Simulation summary

TiIr4Ge3 in I4/mmm by HSE06 => formation energy per atom -0.3 eV/atom
tetragonal Sr4MgSe5 in I4/mmm, #139 by OFR2 (remark: doubtful: it includes the strain energy of another functional's geometry) => formation energy per atom -2.0 eV/atom
tetragonal MnRu3Al2 in P4/mmm, #123 by LDA (remark: not the ground state; doubtful: it includes the strain energy of another functional's geometry) => formation energy per atom -0.4 eV/atom
rhombohedral HfTi3MoC5 in R3m, #160 by PET-OMat-S (machine-learned potential) => formation energy per atom -0.7 eV/atom
orthorhombic ZrTi3Si2 in Fmm2, #42 by HSE06 (remark: doubtful: it includes the strain energy of another functional's geometry) => formation energy per atom -0.7 eV/atom
hexagonal TiCo6Ge6 in P6/mmm, #191 by r2SCAN => formation energy per atom -0.2 eV/atom
In4SiS3 in P2/c by PET-OMAD-S (machine-learned potential) => formation energy per atom -0.3 eV/atom
tetragonal AgLiMnAsTe4 in I-4, #82 by PET-OMat-S (machine-learned potential) => formation energy per atom -0.2 eV/atom
Zr3TaSi4C8 in P1 by WC (remark: doubtful: it includes the strain energy of another functional's geometry) => formation energy per atom -0.1 eV/atom
tetragonal UPdSb2 in P4/nmm, #129 by PBEsol+D3(BJ) => formation energy per atom -0.4 eV/atom
K8NaLi3As4 in Imm2 by r2SCAN => formation energy per atom -0.5 eV/atom
Sc2AlInSe6 in Cm by LDA (remark: doubtful: it includes the strain energy of another functional's geometry) => formation energy per atom -1.2 eV/atom
trigonal MgZn5Se2Te4 in P3m1, #156 by rev-vdW-DF2 (remark: doubtful: it includes the strain energy of another functional's geometry) => formation energy per atom -0.5 eV/atom
CdTiP2O8 in C2/m by RPA@r2SCAN => formation energy per atom -2.4 eV/atom
rhombohedral Pb7S2SeTe4 in R3m, #160 by vdW-DF-C09 (remark: doubtful: it includes the strain energy of another functional's geometry) => formation energy per atom -0.5 eV/atom
monoclinic Y2Cd3Si2 in C2/m, #12 by r2SCAN+rVV10 => formation energy per atom -0.5 eV/atom